Simulation summary

diamond cubic Si [Fd-3m], interstitial Ti, in its lowest form at each charge; DD-r2SCAN; isotropic principal value of the elastic dipole (positive if it expands the crystal) (charge +1, Fermi level at the valence band top) 5.5 eV